DFT results

Nd₅O₁₀Te₂Cl₃ in C2/m, No. 12 | r²SCAN | formation energy from the elements -2.84 eV per atom
BiCa₆O₈ in Fm-3m, No. 225 | r²SCAN | average net Bader charge per Ca atom 1.55 e | average net Bader charge per Bi atom 2.02 e | average net Bader charge per O atom -1.42 e
Hf₈ON₂ in C2/m, No. 12 | r²SCAN | ε_2^inter(0.5 eV) 41 | ε_2^inter(0.75 eV) 37 | ε_2^inter(1 eV) 29 | ε_2^inter(1.25 eV) 24 | ε_2^inter(1.5 eV) 19 | ε_2^inter(2 eV) 16
AmRb₂Br₆ in C2/m, No. 12 | r²SCAN+rVV10 | EFG tensor eigenvalue V_zz for Rb -1.01 ×10²¹ V/m² | EFG asymmetry parameter η at the Rb site 0.78 | absolute value of eQV_zz/h at the rubidium nucleus 3.25 MHz | highest pure quadrupole resonance frequency of rubidium 1.78 MHz
RuBiSe in P2₁/c, No. 14 | r²SCAN | hole mass 2° off the ab-plane normal 0.48 m₀ | hole effective mass along b 0.70 m₀ | hole effective mass at 2 degrees from the crystallographic a direction 1.2 m₀
Rb₂CsAsCl₆ in P2₁/c, No. 14 | r²SCAN+rVV10 | minimum As–Cl interatomic distance 2.50 Å | minimum Rb–Cl interatomic distance 3.20 Å | minimum Cs–Cl interatomic distance 3.32 Å
Cu₃Nd₃Sb₄ in I-43d, No. 220 | r²SCAN shifted to the HSE06 gap (remark: 4f levels left out) | long-wavelength index of refraction 4.67 | ion-clamped dielectric constant 21.8 | RI at 589 nm 5.04 | photon energy hν at the 1 per micron onset of direct absorption 0.73 eV | calculated absorption threshold measured from the band-gap energy 0.27 eV | photon energy hν at the 10 per micron onset of direct absorption 1.34 eV
Nb₃Cs₂O₅F₇ in C2/c, No. 15 | r²SCAN | average atomic basin volume of cesium from Bader analysis 37.8 Å³ | average atomic basin volume of niobium from Bader analysis 9.0 Å³ | average atomic basin volume of oxygen from Bader analysis 16.2 Å³ | average atomic basin volume of fluorine from Bader analysis 16.8 Å³
C12H9FN2O in Cc | r²SCAN+rVV10 | 2p orbital population per C atom (occupied states) 2.7 | DOS-weighted average of E − E_VBM over occupied C 2p states -4.90 eV | 1s orbital population per H atom (occupied states) 0.7 | DOS-weighted average of E − E_VBM over occupied H 1s states -5.93 eV | 2p orbital population per O atom (occupied states) 4.6 | DOS-weighted average of E − E_VBM over occupied O 2p states -2.83 eV
Ca2Rh5GaB2 in P4/mbm | r²SCAN | ε_2^inter(3 eV) 11 | ε_2^inter(5 eV) 7.1
SnNi₂Ca in Pmma, No. 51 | r²SCAN | real permittivity ε′ at 633 nm -6.5 | absorptive part ε_2 of the complex permittivity for 633 nm light 13
PdNi₂Y₂ in Immm, No. 71 | r²SCAN | average atomic basin volume of yttrium from Bader analysis 15.5 Å³ | average atomic basin volume of nickel from Bader analysis 18.5 Å³ | average atomic basin volume of palladium from Bader analysis 23.9 Å³
WNbCa₂N₅ in Cmc2₁, No. 36 | r²SCAN | electron effective mass along a 0.79 m₀ | electron effective mass along b 2.4 m₀ | conduction-band effective mass along c 4.0 m₀
SnInCa in P6₃/mmc, No. 194 | r²SCAN | average atomic basin volume of calcium from Bader analysis 15.8 Å³ | average atomic basin volume of indium from Bader analysis 30.1 Å³ | average atomic basin volume of tin from Bader analysis 40.2 Å³
InZn₅La₆ in Cmmm, No. 65 | r²SCAN | stiffness coefficient c44 34.8 GPa | stiffness coefficient c55 35.7 GPa | stiffness coefficient c66 10.7 GPa
RhMoVTi in P4mm, No. 99 | r²SCAN | bulk resistivity times mean free path along the axis where the product is largest 29.0 ×10⁻¹⁶ Ω m²
ZnThGe₂ in I4/mmm, No. 139 | r²SCAN | average atomic basin volume of thorium from Bader analysis 22.9 Å³ | average atomic basin volume of zinc from Bader analysis 14.9 Å³ | average atomic basin volume of germanium from Bader analysis 23.2 Å³
Nb₄TiSr₃O₁₅ in Pc, No. 7 | r²SCAN+SOC | magnitude of the valence-band spin splitting 0.00 meV | energy separation of the spin-split conduction bands 0.00 meV
PbF4 in I4/mmm | r²SCAN+rVV10 | hole effective mass in the ab plane 6.4 m₀ | c-axis hole effective mass 7.3 m₀
VGaInF₆ in P312, No. 149 | r²SCAN+U | average atomic basin volume of indium from Bader analysis 31.0 Å³ | average atomic basin volume of gallium from Bader analysis 6.6 Å³ | average atomic basin volume of vanadium from Bader analysis 11.0 Å³ | average atomic basin volume of fluorine from Bader analysis 15.6 Å³
WErO₄Cl in C2/m, No. 12 | r²SCAN | minimum W–O interatomic distance 1.75 Å | minimum Er–O interatomic distance 2.25 Å | minimum Er–Cl interatomic distance 2.69 Å
Ca₃Ba₂Sb₄ in P2₁/c, No. 14 | r²SCAN+rVV10 | average atomic basin volume of barium from Bader analysis 30.4 Å³ | average atomic basin volume of calcium from Bader analysis 15.6 Å³ | average atomic basin volume of antimony from Bader analysis 49.1 Å³
Ti₄K₄OI₁₂ in Cm, No. 8 | r²SCAN+U+rVV10 | splitting between the top valence band and the next same-spin band 0.03 eV
GaMg₄Ba₂Si₃ in P-4m2, No. 115 | r²SCAN | real permittivity ε′ at 633 nm 8.4 | absorptive part ε_2 of the complex permittivity for 633 nm light 11